When Ta3MoRh2Co2 (No. 42) is calculated with PBEsol, the mean interatomic distance between tantalum and its 12 nearest neighbouring atoms is 2.731 Å.